Formula  Symmetry  Functional  Computed E_g^dir (G0W0+SOC) [eV]  Computed energy difference between the lowest direct and fundamental quasiparticle gaps (G₀W₀ including spin–orbit coupling) [eV]
Ba₂Ag₂Te₃  C2/m  G₀W₀@r2SCAN (with r2SCAN's spin-orbit coupling added)  2.21  0.15
AgMgGaSe₃  Cm  G₀W₀@r2SCAN (with r2SCAN's spin-orbit coupling added)  1.63  0.04
K₂RuONBr₅  Pnma  G₀W₀@r2SCAN (with r2SCAN's spin-orbit coupling added)  3.64  0.00
ordered Mg₀.₅Cd₀.₅O  R3̄m  G₀W₀@r2SCAN (with r2SCAN's spin-orbit coupling added)  3.95  0.55
GeSbSe  C2/m  G₀W₀@r2SCAN (with r2SCAN's spin-orbit coupling added)  1.23  0.52
Na₂Sc₂B₂TeO₁₀  P2₁/c  G₀W₀@r2SCAN (with r2SCAN's spin-orbit coupling added)  6.28  0.00
chalcopyrite MgSnAs₂  -  G₀W₀@r2SCAN (with r2SCAN's spin-orbit coupling added)  1.42  0.00
Pt2S3  C2/m  G₀W₀@r2SCAN (with r2SCAN's spin-orbit coupling added)  0.84  0.39
Ca2GaPN4  Pmn21  G₀W₀@r2SCAN (with r2SCAN's spin-orbit coupling added)  2.94  0.00
Cs₂P₃  Fmmm  G₀W₀@r2SCAN (with r2SCAN's spin-orbit coupling added)  2.05  0.00
CdIn₃AsTe₄  P1  G₀W₀@r2SCAN (with r2SCAN's spin-orbit coupling added)  1.30  0.00
Ga₄SnSb₂Te  I4̄2m  G₀W₀@r2SCAN (with r2SCAN's spin-orbit coupling added)  0.54  0.00
CaSn2I6  R-3m  G₀W₀@r2SCAN (with r2SCAN's spin-orbit coupling added)  2.82  0.00
Mg₂CdTe₃  P3m1  G₀W₀@r2SCAN (with r2SCAN's spin-orbit coupling added)  2.61  0.00
ZnAl₂Te₄ (zinc aluminum telluride)  I4̄  G₀W₀@r2SCAN (with r2SCAN's spin-orbit coupling added)  2.77  0.09
CsAlO₂ (cesium aluminate)  Fd3̄m  G₀W₀@r2SCAN (with r2SCAN's spin-orbit coupling added)  7.50  0.00